1. Au(111) on top of Na2S(111): r2SCAN+rVV10 smallest cross-interface atomic separation 2.70 Å, dipole-induced potential shift at the interface 2.26 eV
2. MoTeSe/GaTe heterobilayer: r2SCAN+rVV10 with HSE06 band edges barrier height for electrons going from GaTe to MoTeSe -0.574 eV
3. Sr2Si(100) covered by Sr3SiO(010): r2SCAN+rVV10 with HSE06 band edges barrier height for holes going from Sr3SiO to Sr2Si 0.610 eV, barrier height for electrons going from Sr2Si to Sr3SiO 0.502 eV
4. YSe(100) on top of InSb(100): r2SCAN+rVV10 smallest cross-interface atomic separation 2.99 Å, dipole-induced potential shift at the interface -1.54 eV
5. Re(0001) on La2SiO5(100) (X1 oxyorthosilicate structure): r2SCAN+rVV10 with HSE06 band edges barrier height Φ_Bn 2.50 eV
6. In0.5Al0.5As0.25Sb0.75/GaSb on a (001) GaSb substrate: HSE06 + SOC barrier height for electrons going from In0.5Al0.5As0.25Sb0.75 to GaSb -0.126 eV, barrier height for holes going from In0.5Al0.5As0.25Sb0.75 to GaSb -0.268 eV, calculated E_g(In0.5Al0.5As0.25Sb0.75) 0.983 eV, calculated E_g(GaSb) 0.589 eV
7. bilayer of InOCl: r2SCAN+rVV10 interfacial work of separation 0.205 J/m^2, interlayer sliding stiffness 17.9 GPa/nm, interlayer gap between outermost atomic planes 2.49 Å
8. AlAs1−xPx (x = 0.8125)/In0.125Al0.625Ga0.25As0.375P0.625 on a (001) AlAs0.375P0.625 substrate: HSE06 + SOC barrier height for electrons going from AlAs0.1875P0.8125 to In0.125Al0.625Ga0.25As0.375P0.625 0.286 eV, barrier height for holes going from AlAs0.1875P0.8125 to In0.125Al0.625Ga0.25As0.375P0.625 -0.375 eV, calculated E_g(AlAs0.1875P0.8125) 2.08 eV, calculated E_g(In0.125Al0.625Ga0.25As0.375P0.625) 1.99 eV